Computed values

compound, space group, system, method, result
Ba2CrNbO6 (10-10) surface, #194, half a plane of O termination above Ba3Nb2O2, r²SCAN+U, sphere-integrated magnetisation of the outermost chromium atoms 2.29 μ_B
LaCr6S8 (11-20) surface, #148, S termination above CrS, DFT (r2SCAN), sphere-integrated magnetisation of the outermost chromium atoms 3.14 μ_B
6H-Ba3FeIr2O9 (10-10) surface, -, half a plane of Ba2Fe2 termination above O, DFT (r2SCAN), sphere-integrated magnetisation of the outermost iron atoms 2.49 μ_B
SrMnIrO6 (0001) surface, #149, half a plane of Sr termination above 3 O, r²SCAN+U, sphere-integrated magnetisation of the outermost manganese atoms 2.54 μ_B; sphere-integrated magnetisation of the outermost iridium atoms 1.06 μ_B
CuZn(OH)3Cl (0 0 1) surface, #11, Cl termination above 3 H, r²SCAN+rVV10, sphere-integrated magnetisation of the outermost copper atoms 0.70 μ_B
hexagonal MnPtGa, P63/mmc, "(0001) surface, ending in half a plane of Mn over PtGa", DFT (r2SCAN), sphere-integrated magnetisation of the outermost manganese atoms 4.21 μ_B
Ni3Mo2O8(SeO3), #2, "(0 1 0) slab, Ni3O8 termination above 2 Mo", r²SCAN+U, sphere-integrated magnetisation of the outermost nickel atoms 1.69 μ_B
MgW2O6, Pmn21, "(210) surface, ending in O over O and W2O", r²SCAN+U, sphere-integrated magnetisation of the outermost tungsten atoms 0.34 μ_B